[hybrid DFT (HSE06)] FePtAl2 (P4/mmm): elastic constant C13 = 131.8 GPa, elastic constant C33 = 381.8 GPa, elastic constant C44 = 127.3 GPa, Poisson's ratio (Hill average) = 0.283, longitudinal speed of sound in a polycrystal = 5.880 km/s, transverse speed of sound in a polycrystal = 3.235 km/s